the study of a defect in HSE06 (with r²SCAN+rVV10's lattice and size correction) predicts that a F_O center in Al1 O3 Sb1 [R-3, no. 148] has a HSE06 acceptor ionisation energy of the defect, measured from the top of the valence band of 3.34 eV, a HSE06 ionization energy of the deepest defect level, measured from the nearer band edge of 1.77 eV and an ionisation energy of the F donor (E_CBM − E_D) from HSE06 of 1.77 eV.
r²SCAN+rVV10 gives Bi2 In3 S7 [Cmc21, no. 36] a volume of 25 Å³ per atom.
r²SCAN+rVV10 gives Al1 N4 Na1 Zr2 (110) [Cmcm, no. 63] a surface energy σ of 1.7 J m-2.
HSE06 gives Cs1 H3 O4 Ti1 [R-3m, no. 166] an E_form of -1.9 eV per atom.
r²SCAN+rVV10 gives Al2 Lu1 S2 Te2 (0001) [R-3m, no. 166] (remark: about 2.3 eV less on a face of like energy) an ionisation energy I at the semilocal level of 7.38 eV and a semilocal electron affinity χ = E_vac − E_C of 5.57 eV.
r²SCAN+rVV10 predicts that ZnI2 [P3m1] has a volume of 36 Å³ per atom.
r2SCAN predicts that Li1 O2 W1 [P-1, no. 2] has a net magnetic moment μ of 0.0 μB/atom.
r²SCAN+D4 gives S3 Sb3 Se1 [P-1, no. 2] a volume of 28 Å³ per atom.
r2SCAN predicts that LaNi2Al3 [Cmcm] has a G of 62 GPa and a Young's modulus E of 155 GPa.
r²SCAN+rVV10 predicts that Ba2 F1 P1 [R-3m, no. 166] has a net magnetic moment μ of 0.0 μB/atom.
RPA, on RPBE's structures gives MnP-type nickel germanide (111) (sites: 2) a RPA adsorption energy of CO of -1.35 eV.
r2SCAN predicts that the (100) surface of epsilon-Cu3Sb [Pmmn] has a surface energy σ of 0.4 J m-2.